DFT results

DFT-PBEsol run on orthorhombic Ga2AlN2P [Imm2, No. 44], (100) face, film 5.1 angstroms in thickness finished: ionization energy = 5.41 eV
DFT (LDA) run on ZrBrCl [R3m], sheet, 2 layers (remark: doubtful) finished: ionization energy = 4.26 eV
EV93 run on orthorhombic MgTeMoO6 [P21212, No. 18], atomically thin sheet, 2-layer-thick film finished: ionization energy = 7.39 eV
DFT-r2SCAN run on GaTaO4 [I41md], (110) surface, 11.6 Å film finished: ionization energy = 8.38 eV